Calculated properties

Q: What does r2SCAN ΔSCF on r2SCAN+rVV10 geometries give for a C atom (bonded to 3 F and C; one of 2 alike) of intact adsorbed hexafluoroacetylacetone (enol) on clean α-Al2O3(0001) surface (adsorbate coverage of 0.73 per nm²) (remark: its lab check passed, but had no case like this; at best metastable, as a reacted form is lower; a bond of the surface opens; less sure, as electrons probably drifted into a level that the hole pulls down)?
A: The C 1s BE (vs. E_vac of the adsorbate-free surface, one-point calibration to experiment) is 298.00 eV.